WC predicts that α-AgGaO2 (R-3m) (remark: doubtful) has a hole effective mass (harmonic mean over directions) of 0.695 m0.
PBEsol predicts that Fe2Co2Al3Si (P4mm, No. 99) (2/2 superlattice) has a density of 6.358 g cm⁻³, a nearest-neighbor distance averaged over all atoms of 2.401 Å, a lattice parameter along the a axis of 2.802 Å, a unit-cell parameter c of 11.26 Å, a Fe–neighbour distance averaged over the 8 closest atoms of 2.425 Å and a Co–neighbour distance averaged over the 8 closest atoms of 2.438 Å.